First-principles data

| Compound | Case | Functional | Remark | Result |
|---|---|---|---|---|
| polar orthorhombic (Pca21) HfO2 with Sr on 3.12% of the cation sites and compensating vacancies on 1.56% of the O sites | (001) film at +1% biaxial strain, one quasi-random Hf31SrO63 cell, uniform polarization reversal with oxygen crossing the cation planes, through Pbcm | r2SCAN | not checked against measurements | transition-state energy for polarization switching, relative to the initial polar state 178.7 meV per formula unit; energy offset of the reversed-polarization state from the starting state, without dopant migration -0.1 meV per formula unit; ½ΔP on switching, c-axis component 68.6 μC cm⁻² |
| polar o-Hf$_{0.5}$Zr$_{0.5}$O$_2$ co-doped on the cation sublattice with Sc (12.5%) and Nb (12.5%) | stress-free, one Hf$_{12}$Zr$_{12}$Sc$_4$Nb$_4$O$_{64}$ SQS, most favourable unconstrained ferroelectric reversal path identified in a cell of 32 f.u. | r2SCAN | not checked against measurements | transition-state energy for polarization switching, relative to the initial polar state 44.4 meV per formula unit |